Computed values

The reaction phenol → OPh* + H* (by O-H scission) on bare Cu(111) surface (surface cell area 0.88 nm², p = 10 Pa) was studied in transition-state theory on rev-vdW-DF2//r²SCAN+rVV10 (remark: this method missed its lab check on sticking probabilities; assumes that the H is carried off), where its log10 of the site-normalized net reaction rate in s⁻¹ at 150 °C, with competing channels neglected equals -1.1, its log10 of the site-normalized net reaction rate in s⁻¹ at 250 °C, with competing channels neglected equals -0.9, its log10 of the site-normalized net reaction rate in s⁻¹ at 350 °C, with competing channels neglected equals -0.8 and its log10 of the site-normalized net reaction rate in s⁻¹ at 450 °C, with competing channels neglected equals -0.7. the aqueous cleavage of the Si-O bond of Si(OSiH3)F2-OSiH3 (a cluster model of SiO2) by water (helped by ethylenediamine) (3 further explicit waters, etchant at 1 mol/L, an alternative to the lowest path found, associative path) was studied in ωB97M-V/C-PCM//B3LYP-D4 (remark: this method missed its lab check), where its Gibbs energy of activation at 25 °C taken as the largest increase from the reactants or any preceding minimum equals 52.6 kJ mol⁻¹. Within r²SCAN on r²SCAN+rVV10 geometries, the reaction Si-O + H2 → Si-H + H-O of one molecule with one Si-O bond in hydrogen-free a-SiOC containing 9 at.% carbon (Si₄₂C₁₀O₆₄ cell) (one scissile bond of 1.67 Å selected for a low-lying transition state, with 4 O around the target Si and 2 Si around the leaving O, whose other bond is at 158° to it) (remark: the same calculation in r2SCAN+rVV10 missed its lab check on reaction energies; the glass is a bond-switching model) is found to have a reaction energy ΔE referenced to the isolated molecule and the bare glass, negative if favorable of 0.07 eV. Within scalar-relativistic LDA, a two-atom system of uncharged Ti and Re in free space (head-on impact, CM-frame energies, lowest electronic state obtained) (remark: not checked against measurements; lacks spin-orbit coupling, which matters here) is found to have a distance of closest approach at 1 eV of 1.486 Å, a distance of closest approach at 3 eV of 1.452 Å, a distance of closest approach at 10 eV of 1.367 Å, a distance of closest approach at 30 eV of 1.234 Å and a distance of closest approach at 100 eV of 1.035 Å. pseudomorphic Ir/Au(111) was studied in RPBE (remark: the same calculation in r2SCAN+rVV10 missed its lab check on wetting), where its energy per atom to add ML 1, referenced to strain-free bulk metal (negative if wetting) equals 1.56 eV, its energy cost per atom of growing monolayer 2 from strain-free bulk metal equals 0.12 eV, its energy cost per atom of growing monolayer 3 from strain-free bulk metal equals 0.22 eV, its areal energy cost of depositing the first monolayer from the bulk metal (negative if favorable) equals 3.28 J/m2, its Eb(1 ML) = (E_slab + N E_atom − EML/slab)/N equals 4.97 eV and its energy per atom for the first ML to go subsurface, under the outermost substrate layer equals -0.48 eV. Within HSE06 on r²SCAN geometries, a Zn atom (bonded to 5 O; 2.81 Å from the defect) (the higher in coupling of 2 such) at interstitial H (charge +1; as a hydroxyl; nearest metals Zn at 2.4 Å, In at 2.8 Å, Zn at 2.8 Å, Zn at 2.8 Å and In at 2.9 Å) in In-Zn-O in the amorphous phase (In:Zn at. ratio 1:5) (remark: such values missed their lab check; a learned potential made the glass; includes a lasting rearrangement of the glass) is found to have a ⁶⁷Zn quadrupolar coupling constant C_Q of 11.0 MHz. An O atom (in C13H17HfO; bonded to C and Hf; accepting an H bond from N) of the adsorbed product of the step N-H* + Hf(MeCp)2Me(OMe) → N-Hf(MeCp)2(OMe)* + CH4 on NH₂/NH-terminated β-Si₃N₄(0001) with 6.0 NH₂ nm⁻² and 6.0 NH nm⁻² (surface coverage 0.67 nm⁻²) was studied in HSE06 ΔSCF on r²SCAN+rVV10 geometries (remark: its lab check passed, but had no case like this; the product may have lower forms), where its O 1s BE (vs. E_vac of the adsorbate-free surface, one-point calibration to experiment) equals 535.51 eV. a two-atom system of uncharged Rh and Cd in free space (lowest electronic state found, classical scattering, repulsive part of the potential, vs. center-of-mass energy) was studied in scalar-relativistic r²SCAN (remark: not checked against measurements), where its transport cross section at 100 eV equals 5.15 Å², its transport cross section at 300 eV equals 3.29 Å², its transport cross section at 1000 eV equals 1.86 Å² and its transport cross section at 3000 eV equals 1.03 Å². Within transition-state theory on optB88-vdW//r²SCAN+rVV10 (no better than guessing on published processes), the initial uptake of MoCl5 after the inhibitor benzenethiol (100 Pa; a full layer wherever it stays) on bare W(110) versus amorphous Si3N4 with 4.3 NH2 and 4.3 NH per nm² (precursor at 10 Pa) (remark: r2SCAN+rVV10 missed its lab check on sticking probabilities; first steps on ideal surfaces, not a film's selectivity; one patch of a glass that a learned potential made; the limits are for a further step that takes 1 s or no time; the slab has a lower form; this approach missed its lab check on selectivity; uptake on Si3N4 may be too high; uptake on W(110) is rough) is found to have a minimum log10 ratio of the uptake rate on W(110) to that on Si₃N₄ at 400 °C of 6.3, a minimum log10 ratio of the uptake rate on W(110) to that on Si₃N₄ at 550 °C of 2.8, an upper limit of log10 of the uptake rate on W(110) over that on Si₃N₄ at 400 °C of 20.4 and an upper limit of log10 of the uptake rate on W(110) over that on Si₃N₄ at 550 °C of 17.7. Within PBEsol, gallium-doped Hf₀.₅Zr₀.₅O₂ in the polar Pca2_1 phase, Ga on 6.25% of cation sites with compensating V_O on 1.56% of O sites ((111) film, 0% biaxial strain, Hf₁₅Zr₁₅Ga₂O₆₃ SQS cell, homogeneous polarization switching with polar and spacer layers interchanged) (remark: the same calculation in r2SCAN+rVV10 missed its lab check; real films switch at far lower fields) is found to have a theoretical intrinsic coercivity from the steepest slope of the polarization-reversal path, forward of 8.1 MV/cm and an intrinsic coercive field from max. dE/dP along the path, backward switching of 6.8 MV/cm. rock salt Al0.75Sc0.25N with Gd on 8.33% of the cation sites (stress-free, one quasi-random Al32Sc12Gd4N48 cell) was studied in r2SCAN (remark: the same calculation in r2SCAN+rVV10 missed its lab check), where its energy relative to the wurtzite-type (B4) structure equals 264.0 meV per formula unit. TiBr4 (space group Pa-3) was studied in rev-vdW-DF2, where its energy of a P21/c polymorph relative to this structure equals 0.000 eV/atom. H2O adsorbed on a full inhibitor layer of (dimethylamino)trimethylsilane (bound by SiMe3(NMe2) + H* → SiC3H9* + C2H7N; 2.7 per nm²) on amorphous Al₂O₃ film surface with an areal OH density of 7.2/nm² (A = 1.11 nm² per cell) was studied in r²SCAN+rVV10 (remark: this method missed its lab check on layers' densities and losses; one patch of a glass that a learned potential made; the slab has a lower form), where its E_ads of the molecule (negative = bound) equals -0.91 eV. the aqueous conversion of [Ru(C2H7NO)(H2O)4]²⁺ (octahedral, singlet, ligand bound by 1 alcohol OH and 1 amine N, protonated at coordinated alcohol O) to [Ru(C2H7NO)(H2O)5]²⁺ (octahedral, singlet, ligand bound by 1 amine N, protonated at alcohol O) (balanced by liquid water; ligand, in any protonation state: ethanolamine) was studied in r²SCAN-D4/SMD//B3LYP-D4 with no outer waters (remark: not checked against measurements), where its ΔG° at 25 °C equals 16.0 kJ mol⁻¹. Within rev-vdW-DF2, Ru(dmbd)(CO)3 adsorbed on Ru(0001) precovered with 3.8 NH per nm² (1.59 nm² cell, dmbd: 2,3-dimethylbutadiene) is found to have a r_max(C–O), adsorbate-internal bonds of 1.24 Å. Within ωB97M-V//r²SCAN+rVV10 with a CCSD(T) cluster correction, the etch step (*O)2SiF2 + HF(g) → (*O)SiF3 + *OH (HF breaking the Si-O back bond, with a neighbouring group of the surface as the proton's relay; once the site has reacted with 1 HF) on OH-terminated a-SiO₂, 4.1 OH/nm² (reactant-state bonds at one Si centre: r(Si–F) = 1.57/1.57 Å, r(Si–O) = 1.61/1.61 Å, cell area = 1.45 nm²) (remark: r2SCAN+rVV10 missed its lab check on barriers; a higher saddle may lie on the way; one patch of a glass that a learned potential made; one site of one small amorphous model; the surface is metastable, as it has a lower form) is found to have an E(TS) − E(adsorbed state) of 1.93 eV, an energy of the transition state relative to the isolated reactants of 1.22 eV and an Eb,rev of 1.76 eV.